cesium cadmium telluride (Cs$_{2}$CdTe$_{2}$) (#72) was studied in r2SCAN+rVV10, where its theoretical density equals 4.69 g cm⁻³, its signed distance to the hull of all other phases (positive above) equals -42 meV/atom and its cohesive energy of the solid equals 2.67 eV/atom.
Within r2SCAN+rVV10, the Bi$_{3}$Te$_{2}$Se$_{2}$ (100) surface (#12) is found to have a surface energy per unit area of 0.3 J/m².
Within DFT-r2SCAN, the (11$\bar{2}$0) surface plane of AuZn$_{3}$ intermetallic (#194) is found to have a surface energy per unit area of 0.8 J/m².
Within DFT-r2SCAN, spinel Al$_{2}$HgSe$_{4}$ is found to have a minimum site-exchange energy of two unlike atoms of 0.87 eV.